DFT results

crystal & space group & system & functional & result \\
\hline
CaInGa & P63mc, hexagonal & - & r²SCAN & share of sunlight that a flat surface absorbs 41 %; plasmonic quality −ε1/ε2 at 300 nm 0.76; reflectance at 300 nm 59 %; transmittance of daylight through a film 10 nm thick 9 % \\
HfSiSe & P4/nmm, tetragonal & - & r2SCAN+rVV10 & share of sunlight that a flat surface absorbs 53 %; plasmonic quality −ε1/ε2 at 633 nm 0.00; reflectance at 633 nm 38 %; share of daylight that a film 10 nm thick passes 35 % \\
InBi & P4/nmm, tetragonal & - & r2SCAN+rVV10 & share of sunlight that a flat surface absorbs 34 %; plasmonic quality −ε1/ε2 at 633 nm 0.50; reflectance at 633 nm 75 %; transmittance of daylight through a film 10 nm thick 14 %; contrast of the reflectance between polarisations at 633 nm 2 points \\
BiSbTe2 & P3m1 & wavelength: 300, thickness: 10 & PBEsol & share of sunlight that a flat surface absorbs 25 %; transmittance of daylight through a film 10 nm thick 9 %; width of the hyperbolic range of photon energy 0.00 eV; contrast of the reflectance between polarisations at 300 nm 14 points \\
BaMg3Zn2 & P6/mmm, hexagonal & - & r²SCAN & share of sunlight that a flat surface absorbs 28 %; plasmonic quality −ε1/ε2 at 250 nm 1.44; reflectance at 250 nm 61 %; transmittance of daylight through a film 10 nm thick 28 %; contrast of the reflectance between polarisations at 250 nm 2 points; ratio of the second-greatest to the greatest of the three principal plasma energies 0.72 \\
Heusler ScPd2In & Fm-3m, cubic & - & r²SCAN & share of sunlight that a flat surface absorbs 39 %; plasmonic quality −ε1/ε2 at 633 nm 0.68; reflectance at 633 nm 51 %; transmittance of daylight through a film 10 nm thick 53 % \\
Y2Cu2In & P4/mbm, tetragonal & - & r²SCAN & share of sunlight that a flat surface absorbs 41 %; plasmonic quality −ε1/ε2 at 300 nm 0.47; reflectance at 300 nm 51 %; transmittance of daylight through a film 10 nm thick 34 %; contrast of the reflectance between polarisations at 300 nm 1 points; ratio of the second-greatest to the greatest of the three principal plasma energies 0.65 \\
ordered Mg0.75Cd0.25 & I4/mmm, tetragonal & - & r²SCAN & share of sunlight that a flat surface absorbs 11 %; plasmonic quality −ε1/ε2 at 300 nm 5.56; reflectance at 300 nm 89 %; transmittance of daylight through a film 10 nm thick 22 %; contrast of the reflectance between polarisations at 300 nm 2 points \\
SrCdBi2 & I4/mmm & - & r2SCAN+rVV10 & share of sunlight that a flat surface absorbs 49 %; plasmonic quality −ε1/ε2 at 555 nm 0.00; reflectance at 555 nm 44 %; transmittance of daylight through a film 10 nm thick 25 %; contrast of the reflectance between polarisations at 555 nm 12 points; ratio of the second-greatest to the greatest of the three principal plasma energies 1 \\
BaRh2P2 & I4/mmm, tetragonal & - & r²SCAN & share of sunlight that a flat surface absorbs 53 %; plasmonic quality −ε1/ε2 at 633 nm 0.00; reflectance at 633 nm 39 %; transmittance of daylight through a film 10 nm thick 42 %; contrast of the reflectance between polarisations at 633 nm 0 points; mean ε2 of the transitions between bands from 800 to 2500 nm 15.0 \\
In2N & P3m1, trigonal & - & r2SCAN+rVV10 & share of sunlight that a flat surface absorbs 33 %; plasmonic quality −ε1/ε2 at 633 nm 0.00; reflectance at 633 nm 69 %; transmittance of daylight through a film 10 nm thick 19 %; contrast of the reflectance between polarisations at 633 nm 15 points \\
NiHgIn4 & Cmmm, orthorhombic & - & r²SCAN & share of sunlight that a flat surface absorbs 31 %; plasmonic quality −ε1/ε2 at 633 nm 0.53; reflectance at 633 nm 70 %; transmittance of daylight through a film 10 nm thick 15 %; contrast of the reflectance between polarisations at 633 nm 8 points; mean ε2 of the transitions between bands from 800 to 2500 nm 55.9 \\
ZrPtGa & F-43m, cubic & - & r²SCAN & share of sunlight that a flat surface absorbs 57 %; plasmonic quality −ε1/ε2 at 633 nm 0.00; reflectance at 633 nm 39 %; transmittance of daylight through a film 10 nm thick 30 % \\
LiAlB4 & P6/mmm & - & r²SCAN & share of sunlight that a flat surface absorbs 28 %; plasmonic quality −ε1/ε2 at 555 nm 0.71; reflectance at 555 nm 60 %; transmittance of daylight through a film 10 nm thick 60 %; contrast of the reflectance between polarisations at 555 nm 31 points; ratio of the second-greatest to the greatest of the three principal plasma energies 1 \\
Y3Cu2Si4 & P-62m, hexagonal & - & r²SCAN & share of sunlight that a flat surface absorbs 50 %; plasmonic quality −ε1/ε2 at 633 nm 0.00; reflectance at 633 nm 50 %; transmittance of daylight through a film 10 nm thick 28 %; contrast of the reflectance between polarisations at 633 nm 4 points; ratio of the second-greatest to the greatest of the three principal plasma energies 0.97 \\
LiMg2HgIn2 & Pmma & - & r²SCAN & share of sunlight that a flat surface absorbs 16 %; plasmonic quality −ε1/ε2 at 250 nm 2.82; reflectance at 250 nm 78 %; transmittance of daylight through a film 10 nm thick 20 %; contrast of the reflectance between polarisations at 250 nm 5 points \\
CaIr2Ge2 & I4/mmm, tetragonal & - & r2SCAN+rVV10 & share of sunlight that a flat surface absorbs 51 %; ratio of the second-greatest to the greatest of the three principal plasma energies 0.74; mean absorption of a small sphere in water from 400 to 700 nm 16.8 μm² per μm³ \\
RaBaCu4As4 & P4mm, tetragonal & - & r²SCAN & share of sunlight that a flat surface absorbs 51 %; plasmonic quality −ε1/ε2 at 555 nm 0.00; reflectance at 555 nm 30 %; transmittance of daylight through a film 10 nm thick 56 %; contrast of the reflectance between polarisations at 555 nm 3 points \\
Mg5InGa & Ima2 & - & r²SCAN & share of sunlight that a flat surface absorbs 27 %; plasmonic quality −ε1/ε2 at 250 nm 3.36; reflectance at 250 nm 82 %; transmittance of daylight through a film 10 nm thick 12 %; contrast of the reflectance between polarisations at 250 nm 1 points; ratio of the second-greatest to the greatest of the three principal plasma energies 0.95 \\
SrPdZn & Pnma, orthorhombic & - & r²SCAN & share of sunlight that a flat surface absorbs 39 %; plasmonic quality −ε1/ε2 at 250 nm 0.38; reflectance at 250 nm 35 %; transmittance of daylight through a film 10 nm thick 31 %; contrast of the reflectance between polarisations at 250 nm 8 points \\
MgPd4In3 & Im-3m, cubic & - & r²SCAN & share of sunlight that a flat surface absorbs 26 %; plasmonic quality −ε1/ε2 at 633 nm 2.47; reflectance at 633 nm 78 %; transmittance of daylight through a film 10 nm thick 61 %; contrast of the reflectance between polarisations at 633 nm 0 points \\
YGa2 & P6/mmm, hexagonal & - & r2SCAN+rVV10 & share of sunlight that a flat surface absorbs 50 %; plasmonic quality −ε1/ε2 at 633 nm 0.00; reflectance at 633 nm 49 %; transmittance of daylight through a film 10 nm thick 27 %; contrast of the reflectance between polarisations at 633 nm 8 points \\
η-Ti3N2 & - & - & r2SCAN+rVV10 & share of sunlight that a flat surface absorbs 41 %; plasmonic quality −ε1/ε2 at 633 nm 0.10; reflectance at 633 nm 57 % \\
PdSbTe & P213, cubic & - & r²SCAN & share of sunlight that a flat surface absorbs 43 %; plasmonic quality −ε1/ε2 at 633 nm 0.00; reflectance at 633 nm 53 %; transmittance of daylight through a film 10 nm thick 20 % \\
NiCu4Zn & Cmmm, orthorhombic & - & r²SCAN & share of sunlight that a flat surface absorbs 28 %; plasmonic quality −ε1/ε2 at 555 nm 0.76; reflectance at 555 nm 66 %; transmittance of daylight through a film 10 nm thick 28 %; contrast of the reflectance between polarisations at 555 nm 4 points; ratio of the second-greatest to the greatest of the three principal plasma energies 0.85 \\
Y3H4Cl2 & P-3m1, trigonal & - & r2SCAN+rVV10 & share of sunlight that a flat surface absorbs 66 %; plasmonic quality −ε1/ε2 at 633 nm 0.00; reflectance at 633 nm 38 % \\
AuSb6 & R-3, rhombohedral & - & r²SCAN & share of sunlight that a flat surface absorbs 10 %; plasmonic quality −ε1/ε2 at 633 nm 2.56; reflectance at 633 nm 89 %; transmittance of daylight through a film 10 nm thick 17 %; contrast of the reflectance between polarisations at 633 nm 0 points; mean ε2 of the transitions between bands from 800 to 2500 nm 61.9 \\
PdTe2 & P-3m1, trigonal & - & r²SCAN & share of sunlight that a flat surface absorbs 26 %; plasmonic quality −ε1/ε2 at 250 nm 0.00; reflectance at 250 nm 26 %; transmittance of daylight through a film 10 nm thick 22 %; contrast of the reflectance between polarisations at 250 nm 19 points \\
BaCdBiAs & I4/mmm, tetragonal & - & r2SCAN+rVV10 & share of sunlight that a flat surface absorbs 52 %; plasmonic quality −ε1/ε2 at 555 nm 0.00; reflectance at 555 nm 28 %; transmittance of daylight through a film 10 nm thick 51 %; contrast of the reflectance between polarisations at 555 nm 11 points; ratio of the second-greatest to the greatest of the three principal plasma energies 1 \\
Ta3SeS5 & P31m, trigonal & - & r2SCAN+rVV10 & share of sunlight that a flat surface absorbs 55 %; plasmonic quality −ε1/ε2 at 633 nm 0.24; reflectance at 633 nm 47 % \\
CaIn2 & P63/mmc & - & r²SCAN & share of sunlight that a flat surface absorbs 41 %; plasmonic quality −ε1/ε2 at 633 nm 0.00; reflectance at 633 nm 69 %; transmittance of daylight through a film 10 nm thick 10 %; contrast of the reflectance between polarisations at 633 nm 9 points \\
Na2PdSn3 & P4/mmm, tetragonal & - & r2SCAN+rVV10 & share of sunlight that a flat surface absorbs 38 %; plasmonic quality −ε1/ε2 at 633 nm 0.37; reflectance at 633 nm 62 %; transmittance of daylight through a film 10 nm thick 29 %; contrast of the reflectance between polarisations at 633 nm 26 points \\